organosilicate glass (SiCOH) with one methyl group to each Si by HSE06 on r2SCAN+rVV10 cells (remark: the glass is a bond-switching model) -> calculated E_gap with localized tail states counted 6.88 eV
non-crystalline In₂O₃ by DD-PBE0 on r2SCAN+rVV10 cells (remark: a learned potential made the glass) -> calculated E_gap with localized tail states counted 2.64 eV